Calculated properties

In4GaAsSb4 (space group I-4m2), (100) surface, 6.7 Å film by vdW-DF-cx (remark: doubtful: it includes the strain energy of another functional's geometry) => surface formation energy 0.6 J/m^2
Ga2Ge2O7 (space group No. 14), (010) surface, 4.9 Å film by DFT-LDA (remark: doubtful: it includes the strain energy of another functional's geometry) => surface formation energy 1.0 J/m^2
HfCu2Al (space group No. 194), (10-10) surface, 7.2 Å film by DFT (PBEsol) => surface formation energy 2.5 J/m^2
La2Rh2Ga (space group No. 64), (110) surface, 5.1 Å film by PET-OMat-S (machine-learned potential) => surface formation energy 0.9 J/m^2
Sr4Pt2Au (space group No. 166), (10-11) surface, 8.8 Å film by DFT-LDA (remark: doubtful: it includes the strain energy of another functional's geometry) => surface formation energy 0.7 J/m^2
Li2CdSiS4 (space group No. 82), (100) surface, 5.6 Å film by HISS (remark: doubtful: it includes the strain energy of another functional's geometry) => surface formation energy 0.5 J/m^2
InSb-IV (space group Cmcm), (110) surface, 4.3 Å film by MACE-MPA-0 (machine-learned potential) (remark: doubtful: the cells may differ in a second way, such as a distortion that only some of them made, so their differences needn't come from the stated change) => surface formation energy 0.3 J/m^2
MgCoGe (space group No. 129), (100) surface, 9.6 Å film by HSE06 hybrid DFT (remark: doubtful: it includes the strain energy of another functional's geometry) => surface formation energy 1.6 J/m^2